DFT results

Q: What does HSE06 give for defect complex of an oxygen vacancy and an added sulfur atom near the a-HfO2/a-In2O3 heterointerface (5.4 Å into the amorphous HfO2 from interface 1) (remark: one site in one model; one charge is only metastable; the defect moves or rebonds away from this site; includes a wider rearrangement of the stack; an unsure charge correction; its depth differs with its charge; this method missed its lab check)?
A: The +6/0 CTL referenced to the VBM of amorphous In2O3 is 2.19 eV and the +4/+3 CTL referenced to the VBM of amorphous In2O3 is 2.95 eV.